[revPBE] Hf3Zr2N5 (space group C2/m), neutral N interstitial, 30-atom cell: density of states within about 0.4 eV of the Fermi energy = 0.264 states/eV per atom